Relaxed structures from a DFT study of the etch step (*O)3Si(CH3) + HF(g) + H2O(g) → (*O)3SiF + CH4(g) + H2O(g) (HF replacing CH3, with H2O as the proton's relay) on α-cristobalite SiO2(101) with 4.9 single silanols per nm²

They can include metastable forms, forms that only their symmetry keeps from distorting, and reference structures, such as a clean host or a free molecule. Many lattices were held, and may come from another functional. Learned potentials proposed many of the starting structures, and made any amorphous part.

A slab (1 C, 1 F, 21 H, 64 O and 32 Si atoms), relaxed in r2SCAN+rVV10 with the first 40 atoms held:
119
Lattice="12.8567 0 0 -2.0524 12.6918 0 0 0 25" pbc="T T F"
H 7.08 2.814 6
H 3.353 5.987 6
H -0.375 9.16 6
H 8.755 12.333 6
H 1.73 0.184 6.474
H 10.859 3.357 6.474
H 7.132 6.53 6.474
H 3.405 9.703 6.474
O 5.86 1.102 7.332
O 2.133 4.275 7.332
O 11.262 7.448 7.332
O 7.535 10.621 7.332
Si 6.589 2.542 7.355
Si 2.862 5.715 7.355
Si -0.866 8.888 7.355
Si 8.264 12.061 7.355
Si 2.254 0.295 7.843
O 9.267 0.518 7.774
Si 11.383 3.467 7.843
O 5.539 3.691 7.774
Si 7.656 6.64 7.843
O 1.812 6.864 7.774
Si 3.929 9.813 7.843
O 10.941 10.037 7.774
O 0 2.816 7.898
O 9.129 5.989 7.898
O 5.402 9.162 7.898
O 1.675 12.335 7.898
Si 5.232 0.017 8.345
O 2.383 1.84 8.29
Si 1.505 3.19 8.345
O 11.512 5.013 8.29
Si 10.634 6.363 8.345
O 7.785 8.186 8.29
Si 6.907 9.536 8.345
O 4.058 11.358 8.29
O 7.806 2.577 8.414
O 4.078 5.75 8.414
O 0.351 8.923 8.414
O 9.481 12.096 8.414
Si 9.108 1.721 8.849
O 10.408 2.679 8.864
Si 5.378 4.889 8.851
O 6.678 5.849 8.867
Si 1.651 8.067 8.859
O 2.957 9.018 8.866
Si 10.776 11.238 8.851
O -0.773 12.188 8.867
O 5.271 0.639 9.831
O 1.539 3.834 9.823
O 10.666 7.007 9.822
O 6.898 10.17 9.832
O 8.935 1.147 10.345
O 5.184 4.287 10.339
O 10.529 10.668 10.342
O 1.461 7.528 10.374
O 0.112 2.131 11.218
O 9.164 5.356 11.203
O 1.762 11.663 11.248
Si 4.607 0.385 11.277
Si 0.874 3.561 11.261
Si 9.978 6.755 11.253
O 5.472 8.536 11.311
Si 6.254 9.961 11.294
O 3.573 1.595 11.577
O -0.164 4.753 11.596
O 8.97 7.969 11.589
O 5.255 11.167 11.664
Si 9.417 1.385 11.873
Si 5.658 4.491 11.873
Si 1.906 7.71 11.925
Si 11.053 10.844 11.863
O -0.334 10.201 11.998
O 10.883 0.76 12.13
O 7.136 3.899 12.126
O 9.552 2.959 12.224
O 5.763 6.067 12.22
O 3.384 7.095 12.16
Si 8.678 4.308 12.348
O -1.666 12.403 12.271
O 5.749 0.424 12.419
Si 12.436 1.107 12.366
O 2.031 3.584 12.393
O 11.127 6.735 12.393
Si 4.938 7.44 12.374
O 2.013 9.261 12.376
O 7.441 9.969 12.395
Si 1.175 10.65 12.373
Si 3.347 2.701 12.738
Si -0.404 5.874 12.743
Si 8.744 9.082 12.744
O 8.353 0.65 12.829
O 4.614 3.709 12.831
O 0.857 6.881 12.836
O 10.03 10.058 12.845
Si 5.049 12.303 12.827
O -0.183 1.811 13.82
O 8.897 5.004 13.81
O 1.294 11.45 13.775
O 5.151 8.016 13.898
O 3.013 1.95 14.144
O 8.367 8.343 14.15
H 3.304 1.029 14.218
H 0.724 1.759 14.159
H 9.801 4.957 14.153
O -0.739 5.136 14.158
H 6.067 8.177 14.175
H -0.427 4.228 14.258
H 8.717 7.453 14.286
H 4.064 10.837 14.523
C 4.883 11.56 14.494
H 1.398 10.941 14.61
H 5.807 11.052 14.783
H 3.765 8.029 14.938
H 4.673 12.332 15.24
O 2.879 7.989 15.36
H 2.227 9.233 15.736
H 2.913 7.3 16.029
F 1.755 10.074 15.953

A slab (1 C, 1 F, 21 H, 64 O and 32 Si atoms), relaxed in r2SCAN+rVV10 with the first 40 atoms held:
119
Lattice="12.8567 0 0 -2.0524 12.6918 0 0 0 25" pbc="T T F"
H 7.08 2.814 6
H 3.353 5.987 6
H -0.375 9.16 6
H 8.755 12.333 6
H 1.73 0.184 6.474
H 10.859 3.357 6.474
H 7.132 6.53 6.474
H 3.405 9.703 6.474
O 5.86 1.102 7.332
O 2.133 4.275 7.332
O 11.262 7.448 7.332
O 7.535 10.621 7.332
Si 6.589 2.542 7.355
Si 2.862 5.715 7.355
Si -0.866 8.888 7.355
Si 8.264 12.061 7.355
Si 2.254 0.295 7.843
O 9.267 0.518 7.774
Si 11.383 3.467 7.843
O 5.539 3.691 7.774
Si 7.656 6.64 7.843
O 1.812 6.864 7.774
Si 3.929 9.813 7.843
O 10.941 10.037 7.774
O 0 2.816 7.898
O 9.129 5.989 7.898
O 5.402 9.162 7.898
O 1.675 12.335 7.898
Si 5.232 0.017 8.345
O 2.383 1.84 8.29
Si 1.505 3.19 8.345
O 11.512 5.013 8.29
Si 10.634 6.363 8.345
O 7.785 8.186 8.29
Si 6.907 9.536 8.345
O 4.058 11.358 8.29
O 7.806 2.577 8.414
O 4.078 5.75 8.414
O 0.351 8.923 8.414
O 9.481 12.096 8.414
Si 9.108 1.721 8.85
O 10.409 2.679 8.863
Si 5.378 4.889 8.853
O 6.679 5.849 8.867
Si 1.649 8.067 8.852
O 2.957 9.015 8.869
Si 10.776 11.238 8.852
O -0.773 12.188 8.867
O 5.279 0.642 9.829
O 1.548 3.834 9.823
O 10.672 7.011 9.821
O 6.898 10.161 9.835
O 8.938 1.151 10.349
O 5.186 4.296 10.344
O 10.535 10.67 10.343
O 1.433 7.511 10.359
O 0.124 2.137 11.225
O 9.198 5.355 11.215
O 1.779 11.666 11.246
Si 4.624 0.388 11.278
Si 0.895 3.56 11.267
Si 10.001 6.76 11.26
O 5.489 8.535 11.344
Si 6.271 9.96 11.306
O 3.589 1.596 11.579
O -0.132 4.763 11.603
O 8.992 7.968 11.606
O 5.27 11.167 11.669
Si 9.429 1.383 11.876
Si 5.672 4.492 11.877
Si 1.917 7.707 11.888
Si 11.068 10.847 11.862
O -0.318 10.202 11.987
O 10.897 0.758 12.122
O 7.154 3.904 12.111
O 3.386 7.073 12.109
O 9.566 2.955 12.234
O 5.772 6.065 12.239
O 2.028 9.252 12.342
O -1.647 12.407 12.268
O 5.766 0.429 12.418
Si 12.448 1.106 12.369
O 2.053 3.586 12.397
Si 8.695 4.307 12.353
O 11.167 6.75 12.387
Si 4.933 7.431 12.383
O 7.466 9.976 12.395
Si 1.193 10.646 12.363
Si 3.366 2.697 12.745
Si -0.378 5.878 12.749
O 8.369 0.646 12.834
O 4.635 3.703 12.837
Si 8.765 9.087 12.758
O 10.052 10.062 12.849
Si 5.062 12.301 12.834
O 0.9 6.883 12.862
O -0.177 1.81 13.824
O 8.898 5.001 13.816
O 1.325 11.415 13.779
O 5.031 7.983 13.922
O 3.026 1.946 14.147
H 3.329 1.03 14.236
H 0.724 1.747 14.175
H 9.788 4.932 14.189
O -0.699 5.157 14.172
O 8.397 8.362 14.169
H -0.392 4.249 14.287
H 8.747 7.476 14.319
H 5.915 8.132 14.285
H 4.074 10.826 14.52
C 4.889 11.555 14.497
H 1.405 10.861 14.59
H 2.043 7.161 14.696
H 5.814 11.05 14.788
H 3.484 7.731 14.89
H 4.675 12.322 15.246
O 2.605 7.653 15.311
H 2.042 8.949 15.618
F 1.658 9.844 15.827

A slab (1 C, 1 F, 21 H, 64 O and 32 Si atoms), relaxed in r2SCAN+rVV10 with the first 40 atoms held:
119
Lattice="12.8567 0 0 -2.0524 12.6918 0 0 0 25" pbc="T T F"
H 7.08 2.814 6
H 3.353 5.987 6
H -0.375 9.16 6
H 8.755 12.333 6
H 1.73 0.184 6.474
H 10.859 3.357 6.474
H 7.132 6.53 6.474
H 3.405 9.703 6.474
O 5.86 1.102 7.332
O 2.133 4.275 7.332
O 11.262 7.448 7.332
O 7.535 10.621 7.332
Si 6.589 2.542 7.355
Si 2.862 5.715 7.355
Si -0.866 8.888 7.355
Si 8.264 12.061 7.355
Si 2.254 0.295 7.843
O 9.267 0.518 7.774
Si 11.383 3.467 7.843
O 5.539 3.691 7.774
Si 7.656 6.64 7.843
O 1.812 6.864 7.774
Si 3.929 9.813 7.843
O 10.941 10.037 7.774
O 0 2.816 7.898
O 9.129 5.989 7.898
O 5.402 9.162 7.898
O 1.675 12.335 7.898
Si 5.232 0.017 8.345
O 2.383 1.84 8.29
Si 1.505 3.19 8.345
O 11.512 5.013 8.29
Si 10.634 6.363 8.345
O 7.785 8.186 8.29
Si 6.907 9.536 8.345
O 4.058 11.358 8.29
O 7.806 2.577 8.414
O 4.078 5.75 8.414
O 0.351 8.923 8.414
O 9.481 12.096 8.414
Si 9.107 1.719 8.85
Si 5.383 4.896 8.844
Si 1.644 8.066 8.839
O 10.409 2.677 8.859
O 6.68 5.856 8.865
O 2.953 9.012 8.875
Si 10.774 11.238 8.853
O -0.773 12.186 8.867
O 5.318 0.591 9.843
O 10.716 7.032 9.806
O 6.845 10.183 9.833
O 1.565 3.762 9.862
O 8.924 1.148 10.337
O 5.21 4.336 10.346
O 1.373 7.473 10.321
O 10.537 10.673 10.353
O 9.245 5.336 11.138
Si 10.047 6.734 11.234
O 1.643 11.655 11.178
Si 4.643 0.3 11.271
O 0.118 2.048 11.251
Si 0.937 3.445 11.314
Si 6.256 10.084 11.35
O 5.425 8.656 11.398
O 3.691 1.59 11.541
O 9.024 7.918 11.59
O -0.066 4.659 11.68
Si 1.906 7.621 11.83
Si 9.394 1.396 11.865
Si 5.725 4.56 11.861
O 3.391 7.009 11.947
Si 11.036 10.801 11.885
O 5.388 11.312 11.85
O -0.348 10.14 12.02
O 10.841 0.693 12.101
O 7.2 3.962 12.096
O 9.64 2.976 12.162
O 5.813 6.142 12.236
Si 1.18 10.551 12.249
Si 8.759 4.314 12.304
Si 4.89 7.46 12.317
O 2.045 9.186 12.26
Si 12.382 1.041 12.382
O 11.211 6.69 12.357
O 7.524 9.938 12.353
O -1.683 12.347 12.351
O 5.636 0.098 12.485
O 2.073 3.377 12.479
Si 3.506 2.658 12.739
Si 8.766 9.016 12.747
O 4.676 3.775 12.806
Si -0.347 5.822 12.764
O 0.922 6.833 12.84
O 8.288 0.849 12.856
O 10.064 9.982 12.876
Si 5.063 12.442 13.205
O 12.549 1.759 13.844
O 8.981 5.037 13.755
O 1.449 11.103 13.798
O 4.812 7.97 13.901
H 1.482 12.061 13.941
H 9.877 4.975 14.117
O 8.398 8.259 14.142
O 3.475 1.853 14.163
O -0.709 5.147 14.203
H 8.666 7.332 14.207
H 0.509 1.572 14.318
H -0.421 4.234 14.328
H 5.929 10.195 14.265
H 5.661 7.99 14.364
H 3.771 9.092 14.443
H 2.551 10.328 14.444
F 6.495 0.655 14.535
H 4.365 1.683 14.515
C 5.779 11.243 14.519
H 6.794 11.653 14.6
O 3.353 9.879 14.934
H 4.085 10.551 14.968
H 5.399 11.363 15.544

A slab (1 C, 1 F, 21 H, 64 O and 32 Si atoms), relaxed in r2SCAN+rVV10 with the first 40 atoms held:
119
Lattice="12.8567 0 0 -2.0524 12.6918 0 0 0 25" pbc="T T F"
H 7.08 2.814 6
H 3.353 5.987 6
H -0.375 9.16 6
H 8.755 12.333 6
H 1.73 0.184 6.474
H 10.859 3.357 6.474
H 7.132 6.53 6.474
H 3.405 9.703 6.474
O 5.86 1.102 7.332
O 2.133 4.275 7.332
O 11.262 7.448 7.332
O 7.535 10.621 7.332
Si 6.589 2.542 7.355
Si 2.862 5.715 7.355
Si -0.866 8.888 7.355
Si 8.264 12.061 7.355
Si 2.254 0.295 7.843
O 9.267 0.518 7.774
Si 11.383 3.467 7.843
O 5.539 3.691 7.774
Si 7.656 6.64 7.843
O 1.812 6.864 7.774
Si 3.929 9.813 7.843
O 10.941 10.037 7.774
O 0 2.816 7.898
O 9.129 5.989 7.898
O 5.402 9.162 7.898
O 1.675 12.335 7.898
Si 5.232 0.017 8.345
O 2.383 1.84 8.29
Si 1.505 3.19 8.345
O 11.512 5.013 8.29
Si 10.634 6.363 8.345
O 7.785 8.186 8.29
Si 6.907 9.536 8.345
O 4.058 11.358 8.29
O 7.806 2.577 8.414
O 4.078 5.75 8.414
O 0.351 8.923 8.414
O 9.481 12.096 8.414
Si 9.107 1.722 8.845
O 10.41 2.675 8.866
Si 5.38 4.893 8.851
O 6.68 5.85 8.865
Si 1.649 8.063 8.858
O 2.952 9.021 8.866
Si 10.777 11.238 8.851
O -0.772 12.189 8.868
O 5.256 0.632 9.839
O 1.542 3.817 9.832
O 10.672 7.019 9.814
O 6.909 10.169 9.832
O 8.908 1.148 10.341
O 5.207 4.304 10.347
O 1.451 7.477 10.349
O 10.537 10.679 10.347
O 0.129 2.114 11.24
O 9.212 5.34 11.195
Si 9.998 6.757 11.25
Si 4.604 0.398 11.292
Si 0.886 3.547 11.278
O 5.469 8.534 11.297
Si 6.275 9.936 11.296
O 1.744 11.691 11.309
O 3.59 1.615 11.619
O -0.153 4.732 11.622
O 8.977 7.956 11.59
O 5.276 11.157 11.656
Si 9.434 1.375 11.854
Si 5.709 4.536 11.871
Si 1.932 7.664 11.89
Si 11.062 10.83 11.87
O -0.327 10.183 11.997
O 10.891 0.717 12.058
O 7.175 3.912 12.123
O 3.408 7.042 12.09
O 9.58 2.939 12.223
O 5.819 6.102 12.229
Si 8.724 4.304 12.348
O 2.048 9.231 12.263
O -1.644 12.387 12.305
O 5.767 0.423 12.419
Si 12.431 1.078 12.361
O 2.044 3.561 12.413
O 11.158 6.752 12.375
Si 4.938 7.449 12.384
O 7.453 9.947 12.401
Si 1.192 10.588 12.368
Si -0.389 5.879 12.748
O 8.378 0.638 12.829
Si 3.403 2.752 12.753
O 4.657 3.764 12.835
O 0.89 6.857 12.826
Si 8.757 9.06 12.76
O 10.035 10.05 12.844
Si 5.077 12.319 12.756
O -0.267 1.781 13.825
O 8.955 4.996 13.805
O 5.051 8.047 13.887
O 1.355 11.144 13.886
H 9.865 4.968 14.139
H 1.269 12.086 14.067
O 3.205 1.974 14.179
O -0.779 5.168 14.162
O 8.424 8.327 14.168
F 4.915 11.677 14.184
H 0.529 1.563 14.321
H -0.386 4.307 14.348
H 8.728 7.419 14.289
H 5.917 8.248 14.268
H 3.68 2.316 14.942
H 3.448 8.61 14.895
H 2.298 9.605 15.036
O 2.604 8.745 15.347
H 6.456 10.039 15.774
H 4.991 9.362 16.533
C 6.069 9.487 16.631
H 6.553 8.51 16.69
H 6.291 10.045 17.541

A slab (1 C, 1 F, 21 H, 64 O and 32 Si atoms), relaxed in r2SCAN+rVV10 with the first 40 atoms held:
119
Lattice="12.8567 0 0 -2.0524 12.6918 0 0 0 25" pbc="T T F"
H 7.08 2.814 6
H 3.353 5.987 6
H -0.375 9.16 6
H 8.755 12.333 6
H 1.73 0.184 6.474
H 10.859 3.357 6.474
H 7.132 6.53 6.474
H 3.405 9.703 6.474
O 5.86 1.102 7.332
O 2.133 4.275 7.332
O 11.262 7.448 7.332
O 7.535 10.621 7.332
Si 6.589 2.542 7.355
Si 2.862 5.715 7.355
Si -0.866 8.888 7.355
Si 8.264 12.061 7.355
Si 2.254 0.295 7.843
O 9.267 0.518 7.774
Si 11.383 3.467 7.843
O 5.539 3.691 7.774
Si 7.656 6.64 7.843
O 1.812 6.864 7.774
Si 3.929 9.813 7.843
O 10.941 10.037 7.774
O 0 2.816 7.898
O 9.129 5.989 7.898
O 5.402 9.162 7.898
O 1.675 12.335 7.898
Si 5.232 0.017 8.345
O 2.383 1.84 8.29
Si 1.505 3.19 8.345
O 11.512 5.013 8.29
Si 10.634 6.363 8.345
O 7.785 8.186 8.29
Si 6.907 9.536 8.345
O 4.058 11.358 8.29
O 7.806 2.577 8.414
O 4.078 5.75 8.414
O 0.351 8.923 8.414
O 9.481 12.096 8.414
Si 9.106 1.724 8.848
Si 5.373 4.891 8.849
Si 10.776 11.234 8.846
O 10.413 2.672 8.868
O 6.68 5.842 8.867
Si 1.653 8.067 8.853
O 2.953 9.025 8.865
O -0.775 12.189 8.87
O 5.282 0.635 9.834
O 1.514 3.828 9.828
O 10.706 6.998 9.825
O 6.924 10.171 9.831
O 5.128 4.297 10.33
O 10.538 10.631 10.326
O 8.919 1.175 10.36
O 1.476 7.505 10.354
O 9.225 5.32 11.173
Si 4.662 0.398 11.3
O 0.186 2.136 11.314
Si 0.915 3.588 11.304
Si 10.039 6.718 11.263
O 5.526 8.516 11.306
Si 6.314 9.93 11.306
O 1.81 11.68 11.302
O 3.634 1.598 11.626
O 9.016 7.924 11.587
O -0.13 4.752 11.683
O 5.336 11.158 11.685
Si 5.687 4.487 11.837
Si 11.085 10.791 11.837
Si 9.439 1.399 11.871
O 7.16 3.836 11.942
Si 1.976 7.685 11.886
O -0.291 10.163 11.961
O 10.905 0.752 12.09
O 3.448 7.063 12.091
O 5.835 6.051 12.207
O -1.639 12.355 12.223
O 9.557 2.952 12.307
Si 8.66 4.308 12.306
O 2.091 9.247 12.311
Si 1.217 10.6 12.343
O 5.828 0.421 12.42
Si 12.465 1.05 12.356
O 2.114 3.621 12.384
O 11.168 6.697 12.417
Si 4.993 7.421 12.387
O 7.514 9.937 12.394
Si 3.407 2.732 12.762
Si -0.332 5.899 12.827
O 0.922 6.919 12.829
Si 8.8 9.026 12.752
O 10.089 10.01 12.844
Si 5.111 12.279 12.845
O 8.431 0.632 12.887
O 4.695 3.707 12.851
O 8.734 5.089 13.726
O 1.304 11.336 13.804
O 12.59 1.599 13.895
O 5.159 8.002 13.891
H 0.613 1.831 14.228
O 3.04 2.007 14.176
H 8.706 7.344 14.212
H 6.06 8.086 14.228
O 8.466 8.281 14.158
H 3.386 1.115 14.3
O -0.412 5.296 14.313
H 9.221 4.655 14.457
H 4.133 10.79 14.512
C 4.929 11.539 14.51
H 11.692 4.779 14.637
H 1.089 10.805 14.576
H 9.56 1.148 14.662
H 11.102 1.359 14.833
H 5.853 11.039 14.813
O 10.231 1.502 15.265
H 4.689 12.3 15.258
H 10.216 2.873 15.384
F 10.294 3.893 15.46

A slab (1 C, 1 F, 21 H, 64 O and 32 Si atoms), relaxed in r2SCAN+rVV10 with the first 40 atoms held:
119
Lattice="12.8567 0 0 -2.0524 12.6918 0 0 0 25" pbc="T T F"
H 7.08 2.814 6
H 3.353 5.987 6
H -0.375 9.16 6
H 8.755 12.333 6
H 1.73 0.184 6.474
H 10.859 3.357 6.474
H 7.132 6.53 6.474
H 3.405 9.703 6.474
O 5.86 1.102 7.332
O 2.133 4.275 7.332
O 11.262 7.448 7.332
O 7.535 10.621 7.332
Si 6.589 2.542 7.355
Si 2.862 5.715 7.355
Si -0.866 8.888 7.355
Si 8.264 12.061 7.355
Si 2.254 0.295 7.843
O 9.267 0.518 7.774
Si 11.383 3.467 7.843
O 5.539 3.691 7.774
Si 7.656 6.64 7.843
O 1.812 6.864 7.774
Si 3.929 9.813 7.843
O 10.941 10.037 7.774
O 0 2.816 7.898
O 9.129 5.989 7.898
O 5.402 9.162 7.898
O 1.675 12.335 7.898
Si 5.232 0.017 8.345
O 2.383 1.84 8.29
Si 1.505 3.19 8.345
O 11.512 5.013 8.29
Si 10.634 6.363 8.345
O 7.785 8.186 8.29
Si 6.907 9.536 8.345
O 4.058 11.358 8.29
O 7.806 2.577 8.414
O 4.078 5.75 8.414
O 0.351 8.923 8.414
O 9.481 12.096 8.414
Si 9.108 1.721 8.849
O 10.409 2.679 8.864
Si 5.377 4.889 8.851
O 6.678 5.849 8.867
Si 1.651 8.067 8.859
O 2.957 9.018 8.866
Si 10.776 11.238 8.852
O -0.773 12.188 8.867
O 5.272 0.638 9.831
O 1.542 3.834 9.822
O 10.666 7.006 9.823
O 6.899 10.171 9.831
O 8.932 1.15 10.347
O 5.183 4.285 10.339
O 10.528 10.672 10.344
O 1.458 7.525 10.373
O 0.116 2.127 11.213
O 9.163 5.354 11.203
O 1.759 11.666 11.248
Si 4.609 0.386 11.277
Si 0.875 3.559 11.259
Si 9.978 6.753 11.254
O 5.472 8.537 11.309
Si 6.254 9.962 11.293
O 3.577 1.599 11.575
O -0.167 4.749 11.591
O 8.97 7.967 11.589
O 5.254 11.168 11.661
Si 9.415 1.386 11.874
Si 5.656 4.491 11.873
Si 1.906 7.709 11.923
Si 11.05 10.846 11.867
O -0.337 10.204 12.002
O 10.882 0.763 12.127
O 7.134 3.898 12.128
O 9.55 2.959 12.231
O 5.765 6.067 12.215
O 3.384 7.093 12.153
Si 8.676 4.309 12.35
O -1.67 12.404 12.28
O 5.749 0.425 12.419
Si 12.435 1.109 12.364
O 2.029 3.582 12.394
O 11.127 6.731 12.393
Si 4.938 7.439 12.369
O 2.01 9.261 12.367
O 7.44 9.969 12.393
Si 1.174 10.65 12.372
Si 3.347 2.701 12.738
Si -0.403 5.869 12.74
Si 8.741 9.08 12.744
O 8.353 0.647 12.83
O 4.61 3.715 12.835
O 0.857 6.876 12.835
O 10.027 10.056 12.846
Si 5.048 12.3 12.827
O -0.188 1.826 13.814
O 8.893 5.009 13.81
O 1.296 11.449 13.775
O 5.145 8.011 13.895
O 3.016 1.944 14.142
O 8.362 8.34 14.148
H 3.293 1.018 14.205
H 0.718 1.777 14.154
H -0.458 4.199 14.226
H 9.798 4.966 14.152
O -0.73 5.124 14.154
H 6.058 8.166 14.182
H 8.707 7.448 14.282
H 4.059 10.832 14.519
C 4.882 11.551 14.492
H 1.407 10.938 14.608
H 5.804 11.035 14.774
H 3.73 7.976 14.894
O 2.811 7.964 15.24
H 4.681 12.319 15.244
H 2.693 7.152 15.741
H 2.201 9.205 15.701
F 1.773 10.059 15.945

A slab (1 C, 1 F, 21 H, 64 O and 32 Si atoms), relaxed in r2SCAN+rVV10 with the first 40 atoms held:
119
Lattice="12.8567 0 0 -2.0524 12.6918 0 0 0 25" pbc="T T F"
H 7.08 2.814 6
H 3.353 5.987 6
H -0.375 9.16 6
H 8.755 12.333 6
H 1.73 0.184 6.474
H 10.859 3.357 6.474
H 7.132 6.53 6.474
H 3.405 9.703 6.474
O 5.86 1.102 7.332
O 2.133 4.275 7.332
O 11.262 7.448 7.332
O 7.535 10.621 7.332
Si 6.589 2.542 7.355
Si 2.862 5.715 7.355
Si -0.866 8.888 7.355
Si 8.264 12.061 7.355
Si 2.254 0.295 7.843
O 9.267 0.518 7.774
Si 11.383 3.467 7.843
O 5.539 3.691 7.774
Si 7.656 6.64 7.843
O 1.812 6.864 7.774
Si 3.929 9.813 7.843
O 10.941 10.037 7.774
O 0 2.816 7.898
O 9.129 5.989 7.898
O 5.402 9.162 7.898
O 1.675 12.335 7.898
Si 5.232 0.017 8.345
O 2.383 1.84 8.29
Si 1.505 3.19 8.345
O 11.512 5.013 8.29
Si 10.634 6.363 8.345
O 7.785 8.186 8.29
Si 6.907 9.536 8.345
O 4.058 11.358 8.29
O 7.806 2.577 8.414
O 4.078 5.75 8.414
O 0.351 8.923 8.414
O 9.481 12.096 8.414
Si 9.108 1.719 8.846
Si 5.379 4.892 8.848
Si 10.777 11.238 8.847
O 10.405 2.681 8.866
O 6.681 5.848 8.865
Si 1.651 8.065 8.854
O 2.953 9.021 8.866
O -0.773 12.19 8.867
O 5.23 0.641 9.837
O 1.532 3.843 9.817
O 10.664 7.013 9.822
O 6.921 10.176 9.827
O 8.949 1.115 10.338
O 5.203 4.294 10.337
O 10.544 10.655 10.334
O 1.457 7.488 10.351
O 0.103 2.166 11.234
Si 4.613 0.446 11.32
Si 0.877 3.589 11.264
O 9.189 5.408 11.268
Si 10.004 6.806 11.272
O 5.464 8.586 11.316
Si 6.274 9.986 11.291
O 1.769 11.722 11.349
O -0.16 4.788 11.595
O 9.006 8.023 11.611
O 5.312 11.233 11.63
O 3.611 1.668 11.657
Si 9.459 1.378 11.849
Si 11.091 10.858 11.842
Si 5.693 4.546 11.859
Si 1.954 7.682 11.882
O -0.309 10.184 11.988
O 10.913 0.747 12.135
O 9.589 2.961 12.148
O 7.161 3.906 12.114
O 3.427 7.064 12.098
O 5.842 6.122 12.167
O -1.608 12.421 12.211
Si 8.705 4.297 12.334
O 2.061 9.244 12.285
O 5.803 0.48 12.411
Si 12.472 1.106 12.366
O 2.03 3.623 12.39
O 11.164 6.793 12.401
Si 4.965 7.465 12.383
O 7.46 10.004 12.395
Si 1.203 10.612 12.377
Si -0.376 5.912 12.741
Si 3.374 2.808 12.796
O 4.644 3.817 12.841
O 0.907 6.892 12.837
Si 8.773 9.145 12.758
Si 5.076 12.326 12.817
O 8.38 0.708 12.858
O 10.063 10.116 12.851
O -0.144 1.755 13.839
O 1.327 11.28 13.849
O 8.905 4.832 13.872
O 5.12 8.018 13.897
H 0.76 1.706 14.187
O 3.055 2.188 14.248
H 9.83 4.877 14.166
O -0.752 5.202 14.161
H 6.018 8.148 14.23
O 8.414 8.455 14.188
H 7.949 1.893 14.36
H -0.283 4.392 14.391
H 4.2 10.727 14.429
H 8.961 7.728 14.497
C 4.916 11.553 14.468
H 1.168 10.742 14.628
H 3.823 1.958 14.81
H 5.878 11.151 14.802
H 7.854 3.347 14.883
O 7.605 2.433 15.092
H 4.559 12.274 15.208
H 6.184 2.096 15.415
F 5.293 1.768 15.665

A slab (1 C, 1 F, 21 H, 64 O and 32 Si atoms), relaxed in r2SCAN+rVV10 with the first 40 atoms held:
119
Lattice="12.8567 0 0 -2.0524 12.6918 0 0 0 25" pbc="T T F"
H 7.08 2.814 6
H 3.353 5.987 6
H -0.375 9.16 6
H 8.755 12.333 6
H 1.73 0.184 6.474
H 10.859 3.357 6.474
H 7.132 6.53 6.474
H 3.405 9.703 6.474
O 5.86 1.102 7.332
O 2.133 4.275 7.332
O 11.262 7.448 7.332
O 7.535 10.621 7.332
Si 6.589 2.542 7.355
Si 2.862 5.715 7.355
Si -0.866 8.888 7.355
Si 8.264 12.061 7.355
Si 2.254 0.295 7.843
O 9.267 0.518 7.774
Si 11.383 3.467 7.843
O 5.539 3.691 7.774
Si 7.656 6.64 7.843
O 1.812 6.864 7.774
Si 3.929 9.813 7.843
O 10.941 10.037 7.774
O 0 2.816 7.898
O 9.129 5.989 7.898
O 5.402 9.162 7.898
O 1.675 12.335 7.898
Si 5.232 0.017 8.345
O 2.383 1.84 8.29
Si 1.505 3.19 8.345
O 11.512 5.013 8.29
Si 10.634 6.363 8.345
O 7.785 8.186 8.29
Si 6.907 9.536 8.345
O 4.058 11.358 8.29
O 7.806 2.577 8.414
O 4.078 5.75 8.414
O 0.351 8.923 8.414
O 9.481 12.096 8.414
Si 9.108 1.721 8.849
O 10.408 2.679 8.864
Si 5.378 4.889 8.851
O 6.678 5.849 8.867
Si 1.651 8.067 8.86
O 2.957 9.018 8.866
Si 10.776 11.238 8.851
O -0.773 12.188 8.867
O 5.268 0.636 9.832
O 1.538 3.833 9.823
O 10.665 7.01 9.82
O 6.897 10.173 9.83
O 8.935 1.148 10.346
O 5.186 4.285 10.339
O 10.529 10.668 10.342
O 1.465 7.531 10.377
O 0.11 2.133 11.221
O 9.162 5.357 11.2
Si 9.974 6.758 11.25
Si 4.603 0.387 11.278
Si 0.871 3.563 11.261
O 5.462 8.541 11.3
Si 6.247 9.965 11.289
O 1.756 11.665 11.256
O 3.572 1.6 11.574
O -0.167 4.757 11.592
O 8.963 7.97 11.583
O 5.249 11.172 11.659
Si 9.415 1.387 11.875
Si 5.656 4.495 11.874
Si 1.903 7.712 11.929
Si 11.047 10.845 11.866
O -0.341 10.203 12.007
O 10.88 0.764 12.135
O 7.135 3.906 12.135
O 9.548 2.961 12.225
O 5.759 6.072 12.212
O 3.382 7.104 12.176
Si 8.679 4.313 12.35
O -1.672 12.404 12.274
O 5.745 0.43 12.419
Si 12.434 1.109 12.37
O 2.028 3.587 12.393
O 11.124 6.743 12.388
Si 4.939 7.447 12.371
O 2.004 9.261 12.387
O 7.432 9.969 12.392
Si 1.169 10.652 12.381
Si 3.345 2.704 12.737
Si -0.411 5.876 12.739
Si 8.735 9.082 12.739
O 8.35 0.65 12.829
O 4.61 3.714 12.831
O 0.853 6.878 12.837
O 10.021 10.057 12.844
Si 5.045 12.305 12.825
O -0.182 1.813 13.824
O 8.907 5.013 13.808
O 1.291 11.451 13.784
O 5.18 8.03 13.888
O 3.011 1.95 14.141
H 9.817 4.97 14.141
O -0.77 5.134 14.147
H 6.102 8.185 14.148
O 8.351 8.338 14.141
H 3.298 1.027 14.212
H 0.727 1.768 14.156
H -0.431 4.237 14.268
H 8.704 7.45 14.278
H 4.048 10.842 14.513
C 4.874 11.557 14.49
H 1.392 10.937 14.616
H 5.793 11.037 14.776
H 3.853 8.068 14.987
H 4.672 12.327 15.239
O 3.015 8.017 15.498
H 2.265 9.238 15.774
F 1.733 10.051 15.954
H 3.189 7.462 16.264
